Simulation summary

compound & system & theory & remark & energy of the solute at its most stable segregation site minus that on a substitutional site in bulk WSi$_2$ [eV] \\
\hline
B substituting for Si at the (211) twin boundary in C11b WSi2 & one solute atom per 0.85 nm² & RPBE & not checked against measurements & -1.06 \\